First-principles data

[HSE06] YNi4SnAl2 [C2/m]: D(E) averaged from about 0.4 eV below to about 0.4 eV above EF = 0.469 states/eV per atom
[mBEEF] Ta5Ti3C8 [R3m]: D(E) averaged from about 0.4 eV below to about 0.4 eV above EF = 0.280 states/eV per atom
[PBEsol] ordered Ta0.5Nb1.5Au [Imma]: D(E) averaged from about 0.4 eV below to about 0.4 eV above EF = 0.761 states/eV per atom, energy of mixing ΔE_mix (reference states: Nb2Au and Ta2Au, both in space group P4/nmm) = -0.897 meV atom⁻¹
[r2SCAN] Ti3FeS6 [P-31c], neutral Fe-site vacancy, 40 atoms per supercell: D(E) averaged from about 0.4 eV below to about 0.4 eV above EF = 0.428 states/eV per atom, spin polarization around the Fermi energy = -32.52 %, total spin moment ms of the cell = 11.73 Bohr magnetons, maximum local spin moment = 3.466 Bohr magnetons
[r2SCAN] Cu3SbSe4 [I-42m], substitutional Te on the Sb site, 1 out of 4: D(E) averaged from about 0.4 eV below to about 0.4 eV above EF = 0.368 states/eV per atom
[HSE06] HfCoAs [Pnma]: D(E) averaged from about 0.4 eV below to about 0.4 eV above EF = 0.210 states/eV per atom
[MS-B86bl] Zr7ScPb8 [Cm]: D(E) averaged from about 0.4 eV below to about 0.4 eV above EF = 0.452 states/eV per atom
[r2SCAN] Nb2V3Al [R-3m]: D(E) averaged from about 0.4 eV below to about 0.4 eV above EF = 1.052 states/eV per atom
[r2SCAN+SOC] PtPS [P213], Cl substituting for S, 1 in 16: D(E) averaged from about 0.4 eV below to about 0.4 eV above EF = 0.430 states/eV per atom
[optB88-vdW] La2Pt4GeSi3 [P-4m2]: D(E) averaged from about 0.4 eV below to about 0.4 eV above EF = 0.497 states/eV per atom
[LDA] Ba5Mg4Au4 [P-1], substitutional Pb on the Mg site, 1 out of 8: D(E) averaged from about 0.4 eV below to about 0.4 eV above EF = 0.652 states/eV per atom
[PBEsol] Ta3Rh [Pm-3n]: D(E) averaged from about 0.4 eV below to about 0.4 eV above EF = 0.666 states/eV per atom